First-principles data

At the r²SCAN with HSE06's shift level, amorphous Ge47Se37S16 (remark: a learned potential made the glass) shows a refractive index at 1550 nm of 3.193.

At the r²SCAN with HSE06's shift level, amorphous Y2O3-doped SiO2 (22.7 mol% Y2O3) (remark: a learned potential made the glass) shows a theoretical Tauc gap of 6.465 eV and a refractive index at 633 nm of 1.667.

According to r²SCAN+rVV10, amorphous Sn76Mg18Ga6 oxide (remark: a learned potential made the glass) has a density of 6.07 g/cm³.

According to r²SCAN+rVV10, amorphous B0.37C0.08N0.25H0.3 (mass density 2.038 g cm⁻³) (remark: a learned potential made the glass) has a pressure of 4.8 GPa.

According to r²SCAN with HSE06's shift, amorphous Hf59Ta41 oxide (remark: a learned potential made the glass) has a theoretical Tauc gap of 4.937 eV and a refractive index at 633 nm of 2.106.

At the r2SCAN meta-GGA level, amorphous Si0.82Y0.18O1.66N0.16 (remark: a learned potential made the glass) shows a formation energy of -2.849 eV/atom.

At the r²SCAN+rVV10 level, amorphous Ge42Te31As17Sb10 (remark: a learned potential made the glass) shows a density of 5.45 g/cm³.

According to r²SCAN+rVV10, amorphous Hf68Lu32 oxynitride with 50% N (remark: a learned potential made the glass) has a harmonic heat capacity (500 K) of 0.278 J/(g K) and a harmonic heat capacity (600 K) of 0.287 J/(g K).

At the HSE06 hybrid DFT level, Si on Ta's site in amorphous Ta2O5 (mean over sites) (remark: this method failed its lab check; a learned potential made the glass; the carrier often lies away from the defect) shows a transition level above valence band (-1/-3) of 4.71 eV and a transition level below conduction band (-1/-3) of 0.18 eV.

According to r²SCAN+rVV10, amorphous Ge44In11Se27Te18 (remark: a learned potential made the glass) has a harmonic heat capacity (100 K) of 0.207 J/(g K), a harmonic heat capacity (150 K) of 0.241 J/(g K), a harmonic heat capacity (200 K) of 0.257 J/(g K), a harmonic heat capacity (250 K) of 0.265 J/(g K), a harmonic heat capacity (300 K) of 0.269 J/(g K) and a harmonic heat capacity (400 K) of 0.274 J/(g K).

At the r²SCAN with HSE06's shift level, amorphous SiO2-B2O3-Al2O3-ZnO (18.1 mol% B2O3, 16.1 mol% Al2O3 and 16.1 mol% ZnO, balance SiO2) (remark: a learned potential made the glass) shows a theoretical Tauc gap of 5.656 eV and a refractive index at 633 nm of 1.545.

According to r²SCAN+rVV10, amorphous Si0.77B0.23O0.75N0.75 (remark: a learned potential made the glass) has a density of 2.568 g/cm³, a Young's modulus of 136.444 GPa, a mean coordination of the cations of 3.731, a mean bond length of 1.644 Å and a formation energy of -1.823 eV/atom.